formula  space group  system  method  remark  result
Ba5Bi2O2 (110) surface  C2/m  10.3 Å film  MS0  -  conduction band minimum below the vacuum level 2.55 eV
TaRh2Ni  P4/mmm  neutral Rh-on-Ta antisite, 32-atom cell  r2SCAN  -  mean outward relaxation of the nearest neighbours around the defect -0.007 Å; largest atomic shift in the host crystal 0.035 Å
Ta2VO6  C2/m  (010) surface, 5.6 Å film  HSE06  -  largest atomic spin magnetic moment 2.415 μB
Ta2NbWC3  R3m  -  PBEsol  -  bulk modulus 310 GPa
Ba4S3O  P-43m  -  BEEF-vdW  -  E_f -2.14 eV per atom
CaRhZn  C2/m  Cd-on-Zn substitution, 1 in 12  rev-vdW-DF2  doubtful: it includes the strain energy of another functional's geometry  substitution energy 0.51 eV
LaYPdCu  F-43m  Ag-on-Cu substitution, 1 in 8  LDA  -  DOS within ~0.4 eV of E_F 0.812 states/eV per atom
MgScInS4  Imma  Se-on-S substitution (next to 1 In, 2 Mg and 1 Sc), 1 in 16  PET-OMat-S (machine-learned potential)  -  substitution energy 0.36 eV